Simulation summary

r2SCAN+rVV10 gives Al substituting for Sn in SnTe (space group Pnma) (1 in 16) an energy of substitution of 0.61 eV.